cubic NaRa2PuO6 (Fm-3m) / r²SCAN / modulus of the Pu atomic spin moment with SO coupling 1.07 μ_B
rhombohedral Y2NiTiO6 (R3) / r2SCAN+U / magnitude of the Ti quadrupole coupling constant 7.10 MHz / highest NQR transition frequency for Ti 1.52 MHz
K3NaCr2O8 (C2/c) / r²SCAN / calculated energy gap 3.3 eV
orthorhombic Nb3Cl7 (Cmce) / HSE / calculated energy gap 1.4 eV
trigonal SrScPuO6 (P-31c) / r²SCAN / bulk modulus 87 GPa
orthorhombic Sr2OIF (Cmme) / r2SCAN+rVV10 / Pugh's ratio B/G 2.03 / longitudinal sound velocity 3.43 km s⁻¹ / shear-wave speed c_s 1.87 km s⁻¹ / average sound velocity 2.09 km s⁻¹ / Debye temperature 215 K / κ_ph,min 0.48 W/mK
tetragonal Y5Ir4Sn (P4/mmm) / r²SCAN / magnetic moment per atom 0.0 μB per atom
triclinic Na2HgZnF8 (P-1) / r²SCAN / atomic volume 14 A^3/atom
triclinic C6H11Cl2N3O10 (P-1) / r2SCAN+rVV10 shifted to the HSE06 gap / optical absorption edge at 1 μm⁻¹ (direct transitions only) 4.75 eV / calculated blueshift of the absorption onset from the bandgap 0.05 eV / optical absorption edge at 10 μm⁻¹ (direct transitions only) 4.88 eV / linear absorption coefficient (direct transitions, 589 nm) 0.00 per μm / ideal solar cell efficiency for a 0.5 μm thick absorber with direct absorption only 0.0 %
CsAuCl4 (C2/c) / r2SCAN+rVV10 / VB1–VB2 splitting 0.00 eV
monoclinic Rb3PtP2 (C2/c) / r2SCAN+rVV10 / unscreened free-carrier plasma energy ħω_p 1.95 eV / lowest principal unscreened plasma frequency 0.20 eV / lowest volume plasmon energy E_p 1.06 eV / energy width of the transparent range above the plasmon 0.00 eV / percentage of solar radiation absorbed by an opaque slab 74 % / light transmittance τ_v of a 10 nm layer 62 %
monoclinic ScIrGa2 (P21/m) / r²SCAN / color coordinate L* 77 / CIELAB a* (+ red, − green) 6 / CIELAB b* (+ yellow, − blue) 5 / metric chroma C*_ab 8
triclinic C9H11ClN4 (P-1) / r2SCAN+rVV10 / shortest C–H distance 1.09 Å / shortest C–N distance 1.16 Å / closest C–C contact distance 1.41 Å / shortest C–Cl distance 1.73 Å
Ba2Pd6AlSn (C2/m) / r²SCAN / average QTAIM atomic volume of Ba 27.0 Å3 / average QTAIM atomic volume of Pd 24.0 Å3 / average QTAIM atomic volume of Al 8.8 Å3 / average QTAIM atomic volume of Sn 23.3 Å3
La4NSe2S (P2/m) / r2SCAN+rVV10 / La 5d orbital occupancy per atom 1.8 / normalized first moment of the occupied La 5d projected density of states about E_F -2.86 eV / La 4f orbital occupancy per atom 0.2 / normalized first moment of the occupied La 4f projected density of states about E_F -2.50 eV / N 2p orbital occupancy per atom 4.0 / normalized first moment of the occupied N 2p projected density of states about E_F -2.83 eV
tetragonal La3VN5 (I4/mcm) / r²SCAN / plasma frequency ω_p 2.01 eV / RMS Fermi velocity 2.43 ×10⁵ m/s / resistivity–mean free path product (ρλ) 32.7 ×10⁻¹⁶ Ω m² / smallest intraband plasma frequency 1.69 eV / maximum plasma frequency 2.15 eV / resistivity scaling figure of merit ρλ for the best axis 29.4 ×10⁻¹⁶ Ω m²
tetragonal MgPdAu2 (P4/mmm) / r²SCAN / color coordinate L* 82 / CIELAB a* (+ red, − green) 4 / CIELAB b* (+ yellow, − blue) 9 / metric chroma C*_ab 10
tetragonal Ti11Sb5 (I422) / r²SCAN / volume-specific absorption cross-section σ_abs/V of a small sphere in H₂O (400–700 nm) 16 μm²/μm³ / volume-specific absorption cross-section σ_abs/V of a small sphere in H₂O (700–1350 nm) 5.0 μm²/μm³
orthorhombic K2LiSrCl5 (Cmc21) / r2SCAN+rVV10 / shortest Li–Cl distance 2.32 Å / shortest Sr–Cl distance 2.86 Å / shortest K–Cl distance 3.05 Å
monoclinic BiVSe2 (C2) / r²SCAN / atomic volume 25 A^3/atom
triclinic C12H24Cl2N4NiO18Sr2 (P-1) / r2SCAN+U+rVV10 shifted to the HSE06 gap / long-wavelength refractive index 1.65 / high-frequency dielectric constant 2.73 / n(589 nm) 1.68 / long-wavelength Δn 0.205 / optical birefringence at 589 nm 0.228 / Abbe number 31
tetragonal Tl2CuNiCl6 (I4/mmm) / r2SCAN+U / magnetization 0.050 T
MgTi2Ni3 (P4/mmm) / r²SCAN / plasma frequency ω_p 3.97 eV / RMS Fermi velocity 3.08 ×10⁵ m/s / resistivity–mean free path product (ρλ) 11.1 ×10⁻¹⁶ Ω m² / smallest intraband plasma frequency 3.95 eV / maximum plasma frequency 3.98 eV / resistivity scaling figure of merit ρλ for the best axis 10.9 ×10⁻¹⁶ Ω m²
tetragonal Nd2Rh2In (P4/mbm) / r²SCAN / Nd 5d orbital occupancy per atom 2.1 / normalized first moment of the occupied Nd 5d projected density of states about E_F -2.33 eV / Rh 4d orbital occupancy per atom 8.5 / normalized first moment of the occupied Rh 4d projected density of states about E_F -2.15 eV / In 5s orbital occupancy per atom 1.2 / normalized first moment of the occupied In 5s projected density of states about E_F -5.83 eV
triclinic C18H13Cl2N3OS (P-1) / r2SCAN+rVV10 / magnitude of the S quadrupole coupling constant 30.1 MHz / highest NQR transition frequency for S 17.1 MHz
cubic La3Ni3Bi4 (I-43d) / r²SCAN / average partial charge on lanthanum by Bader partitioning 1.44 e / average partial charge on nickel by Bader partitioning -0.55 e / average partial charge on bismuth by Bader partitioning -0.67 e
monoclinic NdY2In3Se6 (C2/m) / r2SCAN+rVV10 / m_e*[100] 0.48 mₑ / electron effective mass along the b axis 0.52 mₑ / m_e* (⊥ ab) 5.8 mₑ
Fe3SnGe (R-3m) / r²SCAN / imaginary part of the interband dielectric function at 3 eV 11 / imaginary part of the interband dielectric function at 5 eV 10
triclinic C5H6N10O (P-1) / r2SCAN+rVV10 shifted to the HSE06 gap / long-wavelength refractive index 1.85 / high-frequency dielectric constant 3.44 / n(589 nm) 1.92 / long-wavelength Δn 0.560 / optical birefringence at 589 nm 0.640 / Abbe number 15
monoclinic Sr8Ag2P (C2/m) / r2SCAN+rVV10 / closest Ag–Ag contact distance 2.87 Å / shortest Sr–P distance 2.94 Å / shortest Sr–Ag distance 3.19 Å
tetragonal Cu2AuAl (P4/mmm) / r²SCAN / average QTAIM atomic volume of Cu 12.7 Å3 / average QTAIM atomic volume of Au 21.7 Å3 / average QTAIM atomic volume of Al 7.5 Å3
rhombohedral Ba4CoI2O12 (R-3m) / r²SCAN / Ba 5p orbital occupancy per atom 5.9 / VBM-referenced center of mass of the occupied Ba 5p partial DOS -11.09 eV / Co 3d orbital occupancy per atom 7.2 / VBM-referenced center of mass of the occupied Co 3d partial DOS -2.22 eV / I 5p orbital occupancy per atom 1.4 / VBM-referenced center of mass of the occupied I 5p partial DOS -6.77 eV